DFT results

When Y2Sc2AlInN6 [Cm] is calculated with PBE0 (remark: doubtful: it includes the strain energy of another functional's geometry), the alloy formation enthalpy from the C2/m parent compounds Y₂Sc₃InN₆ and Y₂Al₃InN₆ is 40.35 meV atom⁻¹.